DFT results

According to r2SCAN+rVV10, BiCrSb₁₄Te₂₄ [Cm] has a crystal density of 6.40 g/cm³, a signed distance to the hull of all other phases (positive above) of 4 meV/atom and a cohesion energy of 2.79 eV atom⁻¹.
According to r²SCAN, Li₂Ti₆O₁₃ [C2/m] has a crystal density of 3.25 g/cm³, a signed distance to the hull of all other phases (positive above) of 27 meV/atom and a cohesion energy of 6.41 eV atom⁻¹.
According to r²SCAN, Co₂GaSn [Fm-3m] has a crystal density of 9.50 g/cm³, a signed distance to the hull of all other phases (positive above) of 155 meV/atom, a cohesion energy of 3.83 eV atom⁻¹ and a density of states at the Fermi level of 0.31 per eV per atom.
At the r2SCAN+U level, NiAsO₃ [P-31m] shows a crystal density of 4.80 g/cm³ and a signed distance to the hull of all other phases (positive above) of 89 meV/atom.
At the r²SCAN level, MgVO₃ [Cmcm] shows a crystal density of 2.96 g/cm³, a signed distance to the hull of all other phases (positive above) of -4 meV/atom and a cohesion energy of 5.79 eV atom⁻¹.
According to r2SCAN+rVV10, AlSbI₆ [P2₁/m] has a crystal density of 3.81 g/cm³, a signed distance to the hull of all other phases (positive above) of 74 meV/atom and a cohesion energy of 2.38 eV atom⁻¹. As measured, AlSbI6 (monoclinic) has a density of 4.39 g/cm³ (calculated from X-ray cell).
At the r²SCAN level, NaBa₃TaO₆ [R-3c] shows a crystal density of 6.47 g/cm³, a signed distance to the hull of all other phases (positive above) of -70 meV/atom and a cohesion energy of 5.90 eV atom⁻¹.
According to r²SCAN, MgHf₂ [I4/mmm] has a crystal density of 9.31 g/cm³, a signed distance to the hull of all other phases (positive above) of 18 meV/atom, a cohesion energy of 4.80 eV atom⁻¹ and a density of states at the Fermi level of 0.43 per eV per atom.
According to r2SCAN+rVV10, Tl₂SiS₃ [P-1] has a crystal density of 5.71 g/cm³, a signed distance to the hull of all other phases (positive above) of -11 meV/atom and a cohesion energy of 3.80 eV atom⁻¹. As measured, it has a density of 5.57 g/cm³ (triclinic, calculated from lattice parameters, X-ray).
At the r²SCAN level, Sr₄Zr₃O₁₀ [Fmm2] shows a crystal density of 5.18 g/cm³, a signed distance to the hull of all other phases (positive above) of 40 meV/atom and a cohesion energy of 6.56 eV atom⁻¹.
According to r²SCAN, Pd₅InAl₂ [Cmmm] has a crystal density of 9.56 g/cm³, a signed distance to the hull of all other phases (positive above) of 69 meV/atom, a cohesion energy of 4.46 eV atom⁻¹ and a density of states at the Fermi level of 0.33 per eV per atom.
At the r²SCAN level, Pd4Cu5 [Immm] shows a crystal density of 10.47 g/cm³, a signed distance to the hull of all other phases (positive above) of 30 meV/atom, a cohesion energy of 4.08 eV atom⁻¹ and a density of states at the Fermi level of 0.37 per eV per atom.
At the r²SCAN level, Gd₂NBr₃ [P-1] shows a crystal density of 5.78 g/cm³, a signed distance to the hull of all other phases (positive above) of -60 meV/atom and a cohesion energy of 4.90 eV atom⁻¹.
At the r²SCAN level, Sc₆IrO₁₂ [R-3] shows a crystal density of 5.06 g/cm³, a signed distance to the hull of all other phases (positive above) of 4 meV/atom and a cohesion energy of 6.63 eV atom⁻¹.
At the r2SCAN+U level, orthorhombic BiFeO₃ shows a crystal density of 8.64 g/cm³. Measurements on BiFeO3 (rhombohedral R3c) find a density of 8.33 g/cm³ (powder, X-ray density, XRD Rietveld).
According to r2SCAN+rVV10, Ge₂Sb₂Se₅ [P-3m1] has a crystal density of 5.81 g/cm³, a signed distance to the hull of all other phases (positive above) of 41 meV/atom and a cohesion energy of 3.25 eV atom⁻¹.
At the r2SCAN+rVV10 level, La₁₆Pd₁₅ZnSb₃₂ [I-42m] shows a crystal density of 7.89 g/cm³, a signed distance to the hull of all other phases (positive above) of 9 meV/atom, a cohesion energy of 4.51 eV atom⁻¹ and a density of states at the Fermi level of 0.60 per eV per atom.
According to r²SCAN, YbCu₄Ga₈ [I4/mmm] has a crystal density of 8.30 g/cm³, a signed distance to the hull of all other phases (positive above) of 40 meV/atom, a cohesion energy of 3.31 eV atom⁻¹ and a density of states at the Fermi level of 0.28 per eV per atom.
At the r2SCAN+rVV10 level, FeCd₃Zn₄Sn₈Sb₁₆ [I-4] shows a crystal density of 5.72 g/cm³, a signed distance to the hull of all other phases (positive above) of 36 meV/atom and a cohesion energy of 2.78 eV atom⁻¹.
At the r2SCAN+rVV10 level, Ca₂BiVO₆ [Cmc2₁] shows a crystal density of 5.02 g/cm³, a signed distance to the hull of all other phases (positive above) of -41 meV/atom and a cohesion energy of 5.63 eV atom⁻¹.
At the r2SCAN+rVV10 level, AgV₂Se₄ [P3m1] shows a crystal density of 6.26 g/cm³, a signed distance to the hull of all other phases (positive above) of 77 meV/atom, a cohesion energy of 4.09 eV atom⁻¹ and a density of states at the Fermi level of 0.29 per eV per atom.
According to r²SCAN, Th₃Ni₃Ge₄ [I-43d] has a crystal density of 9.75 g/cm³, a signed distance to the hull of all other phases (positive above) of 114 meV/atom, a cohesion energy of 5.42 eV atom⁻¹ and a density of states at the Fermi level of 1.29 per eV per atom.
According to r²SCAN, Ca₇Pt₂₄SbO₄₈ [Cmmm] (spin-paired calculation) has a crystal density of 10.16 g/cm³, a cohesion energy of 4.79 eV atom⁻¹ and a density of states at the Fermi level of 0.144 per eV per atom.
According to r²SCAN, Cu₂CdSnTeS₃ [Cm] has a crystal density of 5.21 g/cm³, a signed distance to the hull of all other phases (positive above) of 39 meV/atom and a cohesion energy of 3.33 eV atom⁻¹.